First-principles data

Formula; Space group; Functional; Remark; Formation energy referenced to the P-4m2 phases of Ta2PtNiCu2Al2 and Ta2PtCoCu2Al2 [meV/atom]
Al4Cu4NiCoPt2Ta4; No. 121; BLYP; doubtful: it includes the strain energy of another functional's geometry; -1.734